Calculations on a thin (100)-oriented layer of PdAg₃ (about 10 Å thick) with DFT (PBEsol) yield a work function of 4.62 eV.